Computed values

monoclinic HfO₂ (#14), silicon–tantalum defect pair (SiHf–TaHf) / HSE06 (remark: shallow levels aren't counted) / maximum stable charge: 2 e
tetragonal YSi₂, neutral vacancy on the silicon sublattice (VSi), Si-rich / r²SCAN / energy of formation with atoms fixed at their unrelaxed positions: -0.28 eV
SbSiTe₃ (0001) surface (#148), terminated by 3 Te, with Si beneath, from the bulk band edges / r2SCAN+rVV10 / ionisation energy: 4.7 eV
SrAu2O4 (I41/a), (121) surface, ending in O over O and Sr, from the bulk band edges / HSE06 / conduction band minimum below the vacuum level: 3.3 eV
Ruddlesden–Popper TiNdNaO₄ (#129), sodium-on-neodymium antisite (NaNd) / r2SCAN with HSE06 band edges (remark: The perfect crystal gains by a distortion that a defect or a carrier set off in another calculation, so it is probably unstable at 0 K, and these numbers are for the undistorted form) / 0–0 transition energy for electron capture starting from charge state -1: 2.98 eV / Franck–Condon shift for electron capture at charge -1: 1.01 eV / average vibrational quantum for electron capture by a centre of charge -1: 50 meV / lower bound on the Huang–Rhys factor S for electron capture in charge state -1: 20.0 / classical electron capture barrier for charge state -1: 0.97 eV / peak photon energy emitted if electron capture by the -1 charge state is radiative: 1.97 eV
WTa (0 0 1) surface (#12), terminated by half a layer of Ta, with Ta and W beneath / r²SCAN / mean in-plane tensile surface stress: 3.0 N/m
Cd₂MgS₃ (#44), vacancy on the sulfur sublattice (VS), site 4d at 0 0.16 0.24, in the growth that favours it most / r2SCAN with HSE06 band edges / formation energy (charge +2, Fermi level at VBM): -1.30 eV / formation energy (charge +1, Fermi level at VBM): 0.60 eV / formation energy (charge 0, Fermi level at VBM): 1.61 eV / formation energy (charge -1, Fermi level at VBM): 4.67 eV / formation energy (charge -2, Fermi level at VBM): 7.96 eV
Li2O (Fm-3m), interstitial Li, in the growth that favours it most / r2SCAN with HSE06 band edges / formation energy (charge +1, Fermi level at VBM): -2.44 eV / formation energy (charge 0, Fermi level at VBM): 4.08 eV